First-principles data

We ran r2SCAN+D3(BJ)-ATM on a neutral Sr-on-Ba antisite in Ba2SrNBi (P4/mmm) (30-atom cell, from the pure elements) and found that its defect formation energy is -0.12 eV.
When a neutral vacancy on the Ta sublattice (VTa) (site 1 of 2) in N2 Nb1 Ta1 (No. 189) (relative to the pure elements, supercell of 36 atoms) is calculated with PET-OMat-S (machine-learned potential), the defect formation energy is 2.52 eV.
We ran PBEsol on a neutral Ba-on-Y antisite (BaY) in Ba1 Mn4 P4 Y1 (No. 123) (relative to the pure elements, supercell of 40 atoms) and found that its defect formation energy is 2.67 eV.
We ran PET-OMAD-S (machine-learned potential) on a neutral As-on-Si antisite (AsSi) (site 2 of 3) in a sheet of As1 Si1 (36-atom cell, As-rich growth conditions) and found that its defect formation energy is 0.79 eV.